Computed values

| Compound | System | Functional | Remark | log₁₀ of the barrier-crossing rate (s⁻¹ per free site) from the gas phase at 25 °C and 1 Torr | log₁₀ of the barrier-crossing rate (s⁻¹ per free site) from the gas phase at 250 °C and 1 Torr | log₁₀ of the barrier-crossing rate (s⁻¹ per free site) from the gas phase at 600 °C and 1 Torr |
|---|---|---|---|---|---|---|
| α-cristobalite SiO2(101) with 4.9 NH2 per nm² | etch step (*O)2SiF2 + HCl(g) → (*O)SiClF2 + *OH (HCl breaking the Si-O back bond; once the site has reacted with 1 HF), 1.63 nm² cell | transition-state theory on RPBE//r²SCAN+rVV10 | r2SCAN+rVV10 missed its lab check on barriers; the surface is metastable, as it has a lower form; this method's largest rise lies between other states | -22.2 | -11.8 | -6.2 |